Al$_{2}$AgCo [Fm$\bar{3}$m], neutral Ag-site vacancy, 32-atom supercell
functional: r²SCAN
remark: doubtful: two programs disagree under PBEsol
net spin moment of the cell: 7.454 μB

MgZrIrAl [F-43m], Ta substituting for Zr, 1 in 8
functional: MS1
remark: doubtful: the moment doesn't fit the electron count, so bands are partly filled on this k-mesh
net spin moment of the cell: 0.752 μB
largest spin moment on one atom: 0.046 μB

ZnCaO$_{2}$ [Pnma], neutral Ca-site vacancy, 32-atom supercell
functional: r²SCAN
net spin moment of the cell: 2 μB
largest spin moment on one atom: 0.178 μB

HgCd$_{2}$SSe$_{2}$ [P3m1], substitutional Sb impurity at the Se site (next to 1 Cd and 3 Hg), 1/8 substitution
functional: r²SCAN+D3(BJ)-ATM
remark: doubtful: the moment doesn't fit the electron count, so bands are partly filled on this k-mesh
net spin moment of the cell: 0.557 μB
largest spin moment on one atom: 0.133 μB

Mo$_{2}$BaK$_{2}$O$_{8}$ [R$\bar{3}$m], neutral Ba-on-K antisite defect, 26-atom supercell
functional: PBEsol
net spin moment of the cell: 0.999 μB
largest spin moment on one atom: 0.312 μB

In$_{2}$Sc$_{3}$Y$_{3}$N$_{8}$ [Pm], neutral In-site vacancy (site 2 of 2), 32-atom supercell
functional: HSE06
net spin moment of the cell: 3 μB

lanthanum orthoantimonate [C2/c], substitutional N impurity at the O site (4-fold site), 1/16 substitution
functional: r²SCAN
net spin moment of the cell: 1 μB
largest spin moment on one atom: 0.712 μB

β-YPS, substitutional B impurity at the Si site, 1/6 substitution
functional: PBEsol+SOC
net spin moment of the cell: 1 μB
largest spin moment on one atom: 0.529 μB
largest orbital moment on one atom, in size: 0.003 μB

SrAs [Immm], neutral As vacancy, 32-atom cell
functional: TPSS
remark: doubtful: the moment doesn't fit the electron count, so bands are partly filled on this k-mesh
net spin moment of the cell: 0.500 μB
largest spin moment on one atom: 0.042 μB

MnMg$_{5}$S$_{6}$ [C2/m], neutral interstitial F atom, 36-atom supercell
functional: r²SCAN
net spin moment of the cell: 14 μB
largest spin moment on one atom: 4.481 μB

Mg2CdZn2Se5 [P1], neutral Mg vacancy (site 2 of 2), 30-atom cell
functional: PBEsol
remark: doubtful: the moment doesn't fit the electron count, so bands are partly filled on this k-mesh
net spin moment of the cell: 1.174 μB
largest spin moment on one atom: 0.208 μB

NaC2O2 [P21/c], neutral Na vacancy, 40-atom cell
functional: SCAN+rVV10
net spin moment of the cell: 1 μB
largest spin moment on one atom: 0.081 μB